With PBEsol, we obtain for the band of the bend of SiH bonded to three Si (2 modes per cell) at the reacting site after the step SbH3(g) → SbH2* + H* (at the two atoms of one dimer (bare Si and bare Si)) on clean Si(001)-(2×1) surface (cell area 2.4 nm²) (remark: not checked against measurements; the product may have lower forms; rough, from few k-points) an infrared intensity per cell, sum of the two in-plane polarizations of 850 km/mol.